r²SCAN run on ordered Ga0.25Al0.75P (space group P-43m), Co interstitial (Co_i), chemically ordered alloy finished: Bader charge of the Co atom in charge state +1 = 0.26 e, Bader charge of the Co atom in charge state 0 = 0.07 e, Bader charge of the Co atom in charge state -1 = -0.19 e
r²SCAN+rVV10 run on CoF2(110), top Co atom (originally bonded to 5 F), 1.25 nm² cell finished: Bader charge of the Co atom = 1.52 e, shortest Co–surface bond length = 1.97 Å
r²SCAN run on cubic dysprosium oxide, Co interstitial (Co_i) finished: Bader charge of the Co atom in charge state +4 = 1.50 e, Bader charge of the Co atom in charge state +3 = 1.27 e, Bader charge of the Co atom in charge state +2 = 1.14 e, Bader charge of the Co atom in charge state +1 = 0.68 e, Bader charge of the Co atom in charge state -1 = -0.24 e